Within DFT-r2SCAN, aluminum zirconium nitride (AlZr<sub>7</sub>N<sub>8</sub>) in Fm-3m, #225 is found to have a G-modulus of 150 GPa and a Young's modulus E of 379 GPa.

The (011) surface of Nb36GaSi23 in Pmm2 was studied in DFT-r2SCAN, where its E<sub>surf</sub> equals 2.19 J/m².

Dy4Se7 in P-4m2 was studied in DFT-r2SCAN, where its ρ<sub>calc</sub> equals 7.59 g/cm³, its formation energy with respect to competing phases equals 48 meV/atom and its Fermi-level density of states equals 0.09 per eV per atom.

Cs3(SH)S in P21/c (start: r²SCAN) was studied in GW (G0W0 from r2SCAN), where its theoretical energy gap equals 3.66 eV.

Within DFT (LDA), platinum zinc antimonide (Pt<sub>9</sub>Zn<sub>2</sub>Sb) in P4/mmm, #123 is found to have a B<sub>0</sub> of 254 GPa.

Within DFT-r2SCAN, Sr3Ag2 in P4/mbm is found to have a B<sub>0</sub> of 25 GPa.

Ti13In3 in P-6m2 was studied in DFT-r2SCAN, where its area-averaged γ of the equilibrium crystal shape (ECS) equals 1.722 J/m², its flatness of the crystal's equilibrium form equals 1.05, its elongation of the Wulff polyhedron equals 1, its Wulff shape sphericity Ψ equals 0.95 and its 5 nm particle formation energy equals 0.124 eV per atom.

Within DFT-r2SCAN, scandium niobium nitride (Sc<sub>5</sub>NbN<sub>6</sub>) in C2/m, #12 is found to have an enthalpy of formation of -2.05 eV per atom.